Calculated properties

formula & system & method & remark & result \\
\hline
a-SiO2 slab with 4.1 surface OH per nm² & reaction O-H* + Ru(dmpd)2 → O-Ru(dmpd)* + Hdmpd (Ru(dmpd)2 = bis(2,4-dimethylpentadienyl)ruthenium) at a full inhibitor layer of bis(dimethylamino)dimethylsilane (bound by SiMe2(NMe2)2 + H* → SiC4H12N* + C2H7N; 2.1 per nm²), cell footprint 1.45 nm² & optB88-vdW//r2SCAN+rVV10 & not checked against measurements; one patch of a glass that a learned potential made; the slab has a lower form & reaction energy (from the separated reactants to the adsorbed products) 0.28 eV \\
hydrogenated amorphous silicon carbonitride (SiCN:H) with 39% H (modelled as Si36N22C28H54) & reaction Si-H + H2 → Si-H + H2 of one molecule with one Si-H bond, at one 1.46 Å bond picked for a low product, with the attacked Si bonded to 1 H and 3 N, and the leaving H to 1 Si & rev-vdW-DF2 on r2SCAN+rVV10 geometries & the same calculation in r2SCAN+rVV10 missed its lab check on reaction energies; the glass is a bond-switching model; an exchange, so it measures only a rearrangement of the glass & reaction energy (from the free gas and the empty glass, with the by-product removed to the gas, negative if favourable) -0.45 eV \\
amorphous SiOCN (hydrogen content 11 at.%, cell composition Si40O40N18C10H14) & reaction Si-O + HF → Si-F + H-O of one molecule with one Si-O bond, attack on the Si of an SiO4 unit at one 1.63 Å bond chosen for a low saddle point, leaving O shared by 2 Si with a bridging angle of 144° & rev-vdW-DF2 on r2SCAN+rVV10 geometries & the same calculation in r2SCAN+rVV10 missed its lab check on reaction energies; the glass is a bond-switching model & reaction energy (from the free gas and the empty glass, negative if favourable) -1.13 eV \\
the reaction acac* + O* → CH3C(O)CHC(CH2)O* + OH* on Pt(111) & acac: acetylacetonate & optB88-vdW//rev-vdW-DF2 & not checked against measurements & reaction energy (each species adsorbed separately) -0.21 eV \\
hydroxylated monoclinic HfO2(-111) with 2.3 terminal and 2.3 bridging OH/nm² & reaction O-H* + (O)2Hf(C5H5)(NMe2)* → (O)3Hf(C5H5)* + HNMe2 (later ligand exchange; following O-H* + HfCp(NMe2)3 → O-Hf(C5H5)(NMe2)2* + HNMe2 and then O-H* + O-Hf(C5H5)(NMe2)2* → (O)2Hf(C5H5)(NMe2)* + HNMe2; the grafted Hf is bonded to three O of the surface), cell cross-section 1.31 nm² parallel to the surface & HSE06-D3(BJ)//r2SCAN+rVV10 & not checked against measurements & reaction energy (to the separated products) 1.50 eV; reaction energy (to the adsorbed products, before desorption) 0.15 eV; desorption energy of the gaseous product 1.35 eV \\
decomposition of adsorbed SiI3OCH(CH2N(CH3)2)(CH3) to adsorbed dmap and SiI3 on silicon-terminated NiSi2(111) & dmap: 1-dimethylamino-2-propoxide & RPBE//rev-vdW-DF2 & not checked against measurements & reaction energy (each species adsorbed separately) -0.94 eV \\
CCCHCC* dissociation to CCCCC* + H* on the CoAl(110) surface exposing both Al and Co & - & optB88-vdW//rev-vdW-DF2 & not checked against measurements & reaction energy (each species adsorbed separately) 0.66 eV \\
Ir(CH2CHCH2)(CO)3* → Ir(CO)3* + CH2CHCH2* on Ir(211) & - & RPBE//rev-vdW-DF2 & this method puts whole depositions too far uphill & reaction energy (each species adsorbed separately) -2.78 eV \\
CH2C_ads → CH2_ads + C_ads on RhSi(011) (MnP prototype, Si surface termination, Miller indices for b < a < c) & - & optB88-vdW//rev-vdW-DF2 & not checked against measurements & reaction energy (each species adsorbed separately) 0.97 eV \\
SiHCl(ads) → SiCl(ads) + H(ads) on the Mo(321) surface & - & RPBE//rev-vdW-DF2 & not checked against measurements & reaction energy (each species adsorbed separately) -0.56 eV \\
CH3F* dissociation to CH3* + F* over the Ru/Si-terminated CsCl-type RuSi(110) slab & - & RPBE//rev-vdW-DF2 & not checked against measurements & reaction energy (each species adsorbed separately) -0.93 eV \\
otherwise unpassivated Si(001)-(2×1) & reaction AsH2* → AsH* + H* (decomposition of an adsorbed fragment; the group's H moves to a surface Si atom that is bonded to its site, and its As atom bonds to a surface Si atom that is bonded to its site) at neighbouring atoms of two dimers in one row (Si-AsH2 and Si-H), cell cross-section 2.36 nm² parallel to the surface & RPBE//r2SCAN+rVV10 & not checked against measurements; a state with two lone dangling bonds may have a lower, spin-polarized form; the reference surface isn't in its lowest form & reaction energy -0.21 eV \\